## deprotonation of [Cr(C2H4NO2)(H2O)4]²⁺ in water to give [Cr(C2H4NO2)(OH)(H2O)3]⁺ and H⁺, ligand, in any protonation state: glycinate
ωB97M-V/SMD//B3LYP-D4 with no outer waters and a literature proton hydration energy results
remark: this method missed its lab check; the method's mean absolute error on like measurements is 4.1 log units
pKa (25 °C): -0.7
standard Gibbs free energy of reaction at 25 °C: -3.9 kJ/mol

## Ru-for-Al substitution at the Σ9 (221)[1-10] STGB of CsCl-type NiAl, substituting on the most compressed Al site, one solute atom per 0.74 nm²
DFT (r2SCAN) results
remark: not checked against measurements
E_seg vs. substitutional solute in bulk NiAl (E_seg < 0: segregation favored): -0.41 eV